crystal & space group & case & functional & remark & result \\
\hline
wurtzite GaN & P63mc & Nb on Ga's site, charge 0, spin 1, about C3v symmetry, nucleus: Nb with 4 N at 2.06 to 2.16 Å, part of the defect and with the most spin & DD-PBE0 on HSE06 geometries & transition-metal guests' couplings missed their lab check; much of the isotropic part may be the PAW potential's error; the PAW potential put a test molecule's isotropic part far off; the orbital term is left out, and may be large & isotropic HFCC of niobium-93 -168 MHz \\
alpha-alumina & R-3c & pair made of a Zr-on-Al substitution and a C-on-Al substitution, lowest-energy configuration for each charge state & HSE06 & not checked against measurements & relaxation volume in charge state +2 with the Fermi level at the valence band maximum 13.7 Å³; ΔV_rel (q = +2, E_F = E_C) 30.1 Å³; strain derivative of the defect formation energy, dE_f/dε, for biaxial tension in the (001) plane, q = +2, E_F at the VBM -109 meV/%; slope of defect formation energy vs. tensile strain, uniaxial stress along [100], charge +2, Fermi level at the valence band edge -38 meV/% \\
silicon & - & pair made of substitutional In and substitutional In, total spin moment of 0 μB in the 0 charge state and 1 μB in the -1 charge state & DD-r2SCAN + one-dimensional multiphonon theory with HSE06 coupling & from an extrapolated curve; such values missed their lab check badly, and real capture can be far faster & electron capture cross section by direct multiphonon emission at 300 K for the defect in charge state 0 2.5e-17 cm² \\
gas-phase ligand-exchange reaction Sn(CH3)4 + SiCl(CH3)3 → Sn(CH3)3Cl + Si(CH3)4 & - & - & ωB97M-V//ωB97X-D3(BJ) & not checked against measurements & singlet TS enthalpy relative to isolated reactants (T = 298 K) 196.6 kJ mol⁻¹ \\